Calculated properties

Crystal, Symmetry, System, Functional, Remark, Result
bare Cu(111), -, "reaction RuO4 → RuO3* + O* at a full inhibitor layer of butylamine (bound by BuNH2 → C4H10N* + ½ H2; 6.1 per nm²), less one molecule per cell,, 1.48 nm² cell, gas at 10 Pa", transition-state theory on rev-vdW-DF2//r2SCAN+rVV10, "not checked against measurements; from a constrained structure, not a true saddle; the product can fall back, so it assumes a further step that takes 1 s; with estimated vibrations", "log10(net TOF / s⁻¹) at 150 °C, without competing reactions -8.0; log10(net TOF / s⁻¹) at 250 °C, without competing reactions -6.3; log10(net TOF / s⁻¹) at 350 °C, without competing reactions -5.2"
interstitial O in amorphous In-Ga-Zn oxide (In:Ga:Zn = 1:1:2), -, "at a site where it rests at charge 0 as a peroxide ion, with O bonded to Zn at 1.98 Å, In at 2.30 Å, In at 2.33 Å, and O bonded to Zn at 2.05 Å, Zn at 2.30 Å, Fermi level at the conduction band minimum, against ½O2", r2SCAN, "a learned potential made the glass; not checked against measurements, and a related check on crystals missed; a single hole may be bound too weakly; one site in one model", E_f (q = -1) -0.66 eV
Al2O3 on Al0.25Ga0.75N(0001), -, O atom (bonded to 3 Al at 1.75 to 1.83 Å; 2.4 Å from the defect's centre; 1.3 Å into the amorphous Al2O3 from the interface at the N face (000-1) of Al0.25Ga0.75N) at an O vacancy (charge 0; 2.9 Å into the amorphous Al2O3 from the interface at the N face (000-1) of Al0.25Ga0.75N) in a stack, r2SCAN ΔSCF on HSE06 geometries, atoms' shifts narrowly missed their lab check; one small model of the interface; the glass has partly ordered, defect-induced shift in the O 1s binding energy of the same atom -0.11 eV
"monoclinic Hf₀.₅Zr₀.₅O₂, space group P21/c, with In on 6.25% and Ta on 6.25% of cation sites", -, "zero pressure, one Hf₁₄Zr₁₄In₂Ta₂O₆₄ SQS", LDA, not checked against measurements, shortest axis of the pseudocubic unit cell 5.063 Å; middle pseudocubic lattice parameter 5.158 Å; length of the longest pseudocubic cell edge 5.223 Å
gaseous Ir(SiH3)(CO)4, -, name: tetracarbonyl(silyl)iridium, binary-encounter-Bethe (BEB) theory on Hartree-Fock orbitals with an ωB97M-V threshold, not checked against measurements; Hartree-Fock's electronic state may differ from DFT's, Maxwell-averaged electron ionisation rate coefficient ⟨σv⟩ at Te = 2 eV 4.8e-16 m³/s; Maxwell-averaged electron ionisation rate coefficient ⟨σv⟩ at Te = 3 eV 3.5e-15 m³/s; Maxwell-averaged electron ionisation rate coefficient ⟨σv⟩ at Te = 5 eV 2.2e-14 m³/s; Maxwell-averaged electron ionisation rate coefficient ⟨σv⟩ at Te = 10 eV 1.2e-13 m³/s
alpha-Al₂O₃, "R-3c, rhombohedral", "substitutional zirconium on the aluminum site, charge 0, spin 1/2, about C1 symmetry, nucleus: Zr with 6 O at 1.99 to 2.19 Å, part of the defect and with the most spin", PBEsol on HSE06 geometries, -, spin density integrated over the atom's Voronoi cell 0.662 electrons
an isolated pair of neutral P and Cr atoms, -, "lowest electronic state found, classical scattering by the repulsive part of the potential, by centre-of-mass energy", scalar-relativistic PBE0, not checked against measurements, momentum-transport cross section for collisions at 100 eV 3.05 Å²; momentum-transport cross section for collisions at 300 eV 1.83 Å²; momentum-transport cross section for collisions at 1000 eV 0.864 Å²; momentum-transport cross section for collisions at 3000 eV 0.388 Å²
"dimerized Si(100) (2×1) fully covered by OH/H pairs, one per dimer, with the OH groups in line along one side of the row", -, "C atom (in C5H8O2; bonded to H and 2 C) of reacted acetylacetone (enol) (inserted into a surface Si-Si bond), surface concentration Γ = 0.85 nm⁻²", r2SCAN+rVV10, other products may be lower, "C–H bond length 1.08 Å; shortest C–C bond length 1.34 Å; longest C–C bond 1.50 Å; height along the surface normal, measured from the adsorbate-free slab's topmost heavy atom 0.9 Å"
CH₂CC on the Ru/Si-terminated CsCl-type RuSi(110) surface, -, -, r2SCAN+rVV10//rev-vdW-DF2, the same calculation in rev-vdW-DF2 missed its lab check, formation energy ΔEf with respect to gaseous CH₄ and H₂ 4.75 eV
InGaZnO₄, "P2/m, monoclinic", "substitutional iridium on the gallium site, cation-ordered structure, total magnetic moment 1 μB for q = +3 and 0 μB for q = +2", HISS + one-dimensional multiphonon theory with HSE06 coupling, "the repulsion is overstated; depends on where the coupling is taken; such values missed their lab check badly, and real capture can be far faster", "direct multiphonon hole capture cross-section at 300 K, charge state +2 2.7e-23 cm²"
a free-standing (111) film of 4 cation layers cut from polar orthorhombic (Pca21) Hf0.5Zr0.5O2, -, "polar axis c, Hf and Zr in alternate planes, bare", r2SCAN+rVV10, not checked against measurements, "relative energy of the parent bulk polymorph, referenced to bulk monoclinic P21/c 38.7 meV per cation; vacuum level offset ΔE_vac (positive polar face minus negative polar face) -1.50 eV"
N₂H₄* → NH₂NH* + H* on acac-precovered Ru(0001) (2.5 acac/nm²), -, "1.59 nm² cell, acac: acetylacetonate", RPBE//rev-vdW-DF2, "the barrier may be too high, as the path starts above the reactants' lowest state; the clean surface's cell may differ in width", "change in apparent activation energy relative to the clean surface, both measured from the gas phase -0.09 eV"